formula & symmetry & functional & result \\
\hline
Fe3Rh2 & R-3m, No. 166 & r²SCAN & site moments (Rh) 1.09 μB \\
Fe6GaSi & P4/mmm, No. 123 & r²SCAN & site moments (Ga) -0.16 μB; site moments (Si) -0.18 μB \\
C10H32CuN2O14P4 & P-1, No. 2 & r2SCAN+rVV10 & site moments (Cu) 0.74 μB \\
Na3GdAt6 & C2, No. 5 & r2SCAN+rVV10 & site moments (Gd) 7.02 μB \\